Calculated properties

At the r2SCAN meta-GGA level, S at the Au Σ11 (113) symmetric tilt GB with [1-10] tilt axis (fcc) (1 solute atom per 0.71 nm²) (remark: not checked against measurements) shows a free-surface segregation energy from a substitutional site in bulk Au (negative if bound) (solute left where the cleavage finds it) of -1.75 eV.